Calculated properties

Within r2SCAN+rVV10, Au₂Ti (#139) is found to have a DOS near E_F (about ±0.4 eV) of 0.507 states/eV per atom, a spin polarization near E_F of 42.55 % and a highest spin moment of any atom of 0.481 μ_B.